Computed values

[HSE06] CrInO3 (No. 62), (001) surface, 7.7 Å film (remark: not the ground state): maximum local spin moment = 2.579 μB
[r²SCAN] H4NF (P-43m): G_H = 26.15 GPa, E_Hill = 67.74 GPa, elastic stiffness constant C11 = 95.55 GPa, elastic stiffness constant C12 = 34.94 GPa, elastic stiffness constant C44 = 23.70 GPa, ν_H = 0.295
[MS0] In2ZnBa5, (010) slab, about 7 Å thick (on the ordered crystal's own axes), with La for the outermost Ba: DOS near E_F (about ±0.2 eV) = 1.137 states/eV per atom
[r2SCAN+D3(BJ)] Pt2SnSSe5 (No. 156), neutral vacant Pt site (Va_{Pt}) (next to 3 S and 3 Se), 36-atom cell, from the pure elements: E_f = 4.56 eV
[HSE06] AuZr2B2 (No. 65), (110) surface, 9.1 Å film: DOS near E_F (about ±0.2 eV) = 0.449 states/eV per atom
[LDA] Al6CuTi7 (No. 10), Zr atom occupying a Ti lattice site (Zr_{Ti}) (site 2 of 4), 1 in 14: DOS near E_F (about ±0.4 eV) = 0.920 states/eV per atom
[HSE06] VHf4C5 (No. 139), (001) surface, 11.2 Å film: work function φ = 3.95 eV
[r²SCAN] Sc6As5Se (No. 12), (010) surface, 17.2 Å film: work function φ = 3.95 eV
[mBEEF] spinel VMg2O4, Ta atom occupying a Mg lattice site (Ta_{Mg}), 1 in 8: DOS near E_F (about ±0.4 eV) = 0.259 states/eV per atom, DOS spin polarization near E_F = 99.99 %, net spin magnetization integrated over the cell = 7 μB, maximum local spin moment = 1.826 μB
[PBEsol] CoLaC2 (No. 38), Rh atom occupying a Co lattice site (Rh_{Co}), 1 in 8: substitutional energy = -0.01 eV
[optPBE-vdW] CuAg2Co2 (No. 12): net magnetic moment μ = 0.64 Bohr magnetons per atom
[N12] Sn4Au2Ni (No. 12), (001) surface, 17.3 Å film: work function φ = 4.13 eV